formula & case & functional & remark & result \\
\hline
the reaction Ru(chd)(CO)3* → Ru(CO)3* + chd* on Ru(10-15) & chd: 1,3-cyclohexadiene & RPBE//rev-vdW-DF2 & the barrier may be far too high, as the path may not begin at the reactant's lowest pose; it probably has a faster way to split; DFT didn't follow the whole path & activation barrier from the adsorbed reactant 1.38 eV \\
the reaction CpH* → (Cp)* + H* on Mo/Si-terminated tetragonal MoSi2(110) & - & rev-vdW-DF2 & this method missed its lab check; the barrier may be too low, as DFT didn't follow the whole path & activation barrier from the adsorbed reactant 1.11 eV; energy of the transition state relative to the gas-phase reactant -0.68 eV \\
splitting of surface-bound Al(CH$_3$)$_2$Cl into adsorbed Al(CH$_3$)$_2$ and one chlorine adatom on the aluminum-terminated (110) face of Al$_3$Ta precovered with 7.2 bromine atoms per square nanometer & 1.4 nm² cell & r²SCAN+rVV10//rev-vdW-DF2 & the same calculation in rev-vdW-DF2 missed its lab check on clean surfaces' barriers; the surface itself rearranges; the layer rearranges into a lower form than its reference; the layer has a lower arrangement that the search missed; counts from the reactant's rearranged layer; may include a further rebuilding of the surface & activation barrier from the adsorbed reactant 0.68 eV \\
the reaction SiI3CH3* → CH3* + SiI3* on Si-terminated HfSi(210) (axes b < c < a) & - & optB88-vdW//rev-vdW-DF2 & the same calculation in rev-vdW-DF2 missed its lab check; an adsorbate has partly split; it probably has a faster way to split; only an estimate, as no saddle converged & activation barrier from the adsorbed reactant 0.71 eV \\